Simulation summary

According to Stillinger-Weber (force field), ordered Cd0.5Hg0.5Se0.5Te0.5 in R3m, no. 160 has a volume of 30.7 Å³ per atom.
According to DFT-PBE, D022 Al3Hf has a volume of 17.4 Å³ per atom.